Zr4PtCu (space group I422, no. 97) by DFT (LDA) => calculated bandgap energy 0.00 eV
ScIn2N3 (space group Immm, no. 71) by hybrid DFT (HSE06) => calculated bandgap energy 1.81 eV
HfRhPtIn (space group I-4m2, no. 119) by hybrid DFT (HSE06) => calculated bandgap energy 0.00 eV
KSbO2 (space group C2/c, no. 15) by PBE0 => calculated bandgap energy 3.62 eV